DFT results

1. monoclinic Cs2GeSe4 [C2/m, #12]: r2SCAN+rVV10 low-frequency dielectric constant 7
2. beta-bismuth sesquioxide: r2SCAN+rVV10 low-frequency dielectric constant 36 [lab value: Bi2O3 (P21/c): static permittivity 18.2 (298 K, at 2 MHz)]